First-principles data

AlAsTeZn (P-421m) was studied in DFT-HSE06, where its calculated least direct gap equals 2.39 eV and its calculated band gap with spin-orbit coupling equals 2.19 eV.
Within derived from r2SCAN+rVV10, and from the RPA on the lowest face (on RPBE's orbitals, with r2SCAN+rVV10's relaxation), the Th-Zr-Bi compound ThZrBi (P4/nmm) is found to have a ratio of shear modulus times atomic spacing to surface energy by the RPA of 7.7.
Cs2F3O3Tc (Cmc21) was studied in r2SCAN+rVV10, where its net moment equals 0.00 μB/atom.
BaGe3O7 (P21) was studied in DFT-r2SCAN, where its hole self-trapping energy equals 1.04 eV and its depth of the self-trapped hole's level equals 2.45 eV.
Within DFT-r2SCAN, the (111) facet of Ru-Zr-Ga compound Ru2ZrGa (P4/mmm) is found to have a surface energy of 2.10 J/m2.
Ba31N32NaPTi7 (P1) was studied in r2SCANh, where its calculated band gap equals 1.92 eV.
the thallium strontium oxide TlSr4O5 (I4/m) was studied in DFT-r2SCAN, where its share of the equilibrium shape on {001} equals 37 %.
the gadolinium titanium niobium oxide GdTiNbO6 (P21/c) (elements: metals) was studied in DFT-r2SCAN, where its energy of the cheapest swap of two unlike atoms equals 0.11 eV.